DFT results

IrMgO6Zn2 (No. 146), 5 GPa by WC -> calculated energy gap 0.00 eV
O4SbTa (No. 36) by HSE06 -> calculated energy gap 3.85 eV [experiment: O4SbTa (phase not stated): band gap = 3.7 eV (powder)]
Ge5SiSn6 (No. 156), under biaxial strain of -2.4% in the (0001) plane by r²SCAN -> average DOS within approximately ±0.4 eV of the Fermi level 0.185 states/eV per atom, ⟨σ_∥⟩ (tension positive) -2.949 GPa
MnNi2Zr (No. 47) by SevenNet-l3i5 (machine-learned potential) (remark: not the ground state) -> G_VRH 51.30 GPa, polycrystalline Young's modulus (Hill) 140.3 GPa, maximum zone-centre phonon frequency ω_max of the modelled cell 278.0 cm-1, polycrystalline Poisson's ratio ν (Hill average) 0.367, polycrystalline longitudinal sound velocity 5.545 km s⁻¹, transverse sound velocity v_t of the polycrystalline aggregate 2.541 km s⁻¹